Calculated properties

With PBEsol+DMFT, we obtain for the Y_Ba defect in BaFeO3 (Pm-3m, no. 221) (on 1 of 7 sublattice sites) a largest long-lived d-shell local moment in the paramagnetic state of 3.861 μ_B and a maximum equal-time d-shell moment of 4.008 μ_B.

Calculations on the (110) surface of MgFeIr2 (Fm-3m, no. 225) (slab thickness = 6.4 Å) with PBEsol+DMFT yield a largest long-lived d-shell local moment in the paramagnetic state of 2.550 μ_B and a maximum equal-time d-shell moment of 2.799 μ_B.

With PBEsol+DMFT, we obtain for the Y_La defect (18-fold site) in LaCo4B (P6/mmm, no. 191) (on 1 of 6 sublattice sites) a largest long-lived d-shell local moment in the paramagnetic state of 1.094 μ_B and a maximum equal-time d-shell moment of 1.680 μ_B.

With PBEsol+DMFT, we obtain for Li substituting for Al (site 1 of 3) in MnAl6 (Cmcm) (1 in 24) a largest long-lived d-shell local moment in the paramagnetic state of 0.410 μ_B and a maximum equal-time d-shell moment of 1.932 μ_B.

Calculations on the Rh_Ir defect (next to 12 Ir) in Ir3Cu (P4/mmm, no. 123) (doped with 8.33% rhodium) with PBEsol+DMFT yield a largest long-lived d-shell local moment in the paramagnetic state of 0.065 μ_B and a maximum equal-time d-shell moment of 1.291 μ_B.

Calculations on CoAsS (P213, no. 198) with PBEsol+DMFT yield a largest long-lived d-shell local moment in the paramagnetic state of 0.058 μ_B and a maximum equal-time d-shell moment of 1.322 μ_B.

With PBEsol+DMFT, we obtain for the (100) surface of TaFePt2 (I4/mmm) (5.7 Å film) a largest long-lived d-shell local moment in the paramagnetic state of 2.690 μ_B and a maximum equal-time d-shell moment of 2.834 μ_B.

Calculations on Co5Pt3Ge4 (Pm) with PBEsol+DMFT yield a largest long-lived d-shell local moment in the paramagnetic state of 0.807 μ_B, a maximum equal-time d-shell moment of 1.553 μ_B and a quasiparticle mass renormalization of 2.144.

Calculations on the V_Br^0 defect (site 2 of 3) in Li2TlMnBr6 (P-1, no. 2) (30-atom supercell) with PBEsol+DMFT yield a largest long-lived d-shell local moment in the paramagnetic state of 4.794 μ_B and a maximum equal-time d-shell moment of 4.814 μ_B.

Calculations on WMoIr3Co3 (P-6m2, no. 187) with PBEsol+DMFT yield a largest long-lived d-shell local moment in the paramagnetic state of 0.395 μ_B and a maximum equal-time d-shell moment of 1.767 μ_B.

With PBEsol+DMFT, we obtain for the (100) surface of AgCuF3 (Pnma, no. 62) (slab thickness = 8.3 Å) a largest long-lived d-shell local moment in the paramagnetic state of 0.964 μ_B and a maximum equal-time d-shell moment of 0.984 μ_B.

Calculations on Ni4Au3In3 (P2/m, no. 10) with PBEsol+DMFT yield a largest long-lived d-shell local moment in the paramagnetic state of 0.104 μ_B, a maximum equal-time d-shell moment of 0.973 μ_B and a quasiparticle mass renormalization of 1.422.

Calculations on a neutral Fe vacancy (site 1 of 3) in Fe5Pt6Ni (Cmmm) (36-atom cell) with PBEsol+DMFT yield a largest long-lived d-shell local moment in the paramagnetic state of 2.839 μ_B and a maximum equal-time d-shell moment of 2.993 μ_B.

Calculations on the V_O^0 defect (site 5 of 8) in TiHf2NbO8 (Pmm2, no. 25) (24-atom supercell) with PBEsol+DMFT yield a largest long-lived d-shell local moment in the paramagnetic state of 0.223 μ_B and a maximum equal-time d-shell moment of 1.503 μ_B.

Calculations on Co2ZnAl3 (P4/mmm, no. 123) with PBEsol+DMFT yield a largest long-lived d-shell local moment in the paramagnetic state of 0.255 μ_B, a maximum equal-time d-shell moment of 1.326 μ_B and a quasiparticle mass renormalization of 1.507.

With PBEsol+DMFT, we obtain for the (11-20) surface of NiTe (R3m) (5.2 Å film) a largest long-lived d-shell local moment in the paramagnetic state of 0.151 μ_B, a maximum equal-time d-shell moment of 1.006 μ_B and a quasiparticle mass renormalization of 1.435.

With PBEsol+DMFT, we obtain for the (100) surface of AgSnMnTe3 (P21/m, no. 11) (slab thickness = 15.1 Å) a largest long-lived d-shell local moment in the paramagnetic state of 3.856 μ_B and a maximum equal-time d-shell moment of 3.962 μ_B.

With PBEsol+DMFT, we obtain for CoPt2Ni2 (R3m, no. 160) a largest long-lived d-shell local moment in the paramagnetic state of 1.382 μ_B, a maximum equal-time d-shell moment of 1.838 μ_B and a quasiparticle mass renormalization of 2.688.

Calculations on the Fe_Cr defect in CrPt7 (Fm-3m, no. 225) (on 1 of 4 sublattice sites) with PBEsol+DMFT yield a largest long-lived d-shell local moment in the paramagnetic state of 4.050 μ_B and a maximum equal-time d-shell moment of 4.183 μ_B.

Calculations on a neutral Hf vacancy (site 2 of 2) in HfMo2CrN4 (Pm) (32-atom cell) with PBEsol+DMFT yield a largest long-lived d-shell local moment in the paramagnetic state of 2.786 μ_B and a maximum equal-time d-shell moment of 3.056 μ_B.

Calculations on L10 FePt (P4/mmm, no. 123) with PBEsol+DMFT yield a largest long-lived d-shell local moment in the paramagnetic state of 2.556 μ_B and a maximum equal-time d-shell moment of 2.796 μ_B.

With PBEsol+DMFT, we obtain for a neutral Sc vacancy in Sc2V2Ge2N (I4/mmm) (35-atom cell) a largest long-lived d-shell local moment in the paramagnetic state of 0.438 μ_B and a maximum equal-time d-shell moment of 1.896 μ_B.

Calculations on Heusler TaRu2Al (Fm-3m, no. 225) with PBEsol+DMFT yield a largest long-lived d-shell local moment in the paramagnetic state of 0.071 μ_B and a maximum equal-time d-shell moment of 1.431 μ_B.

Calculations on Co2AsTe2 (P63/mmc, no. 194) with PBEsol+DMFT yield a largest long-lived d-shell local moment in the paramagnetic state of 0.086 μ_B, a maximum equal-time d-shell moment of 1.358 μ_B and a quasiparticle mass renormalization of 1.243.